{"formula": "(010)-oriented Ga4BNP4 surface", "sg": "Cm", "case": "thickness t = 5.4 Å", "xc": "OFR2", "remark": "doubtful: it includes the strain energy of another functional's geometry", "E_surf [J m⁻²]": 0.86}
{"formula": "(110)-oriented LaYNiCu surface", "sg": "F-43m", "case": "thickness t = 4.9 Å", "xc": "hybrid DFT (HSE06)", "remark": "doubtful: it includes the strain energy of another functional's geometry", "E_surf [J m⁻²]": 0.74}
{"formula": "(110)-oriented ordered Mg0.5Zn0.5Te surface", "sg": "I-42d", "case": "thickness t = 20.0 Å", "xc": "DFT (PBEsol)", "ionisation energy [eV]": 5.49}
{"formula": "Al5P3AsSb", "sg": "R3m", "xc": "r2SCAN+rVV10", "hole effective mass (harmonic mean over directions) [m_0]": 0.291}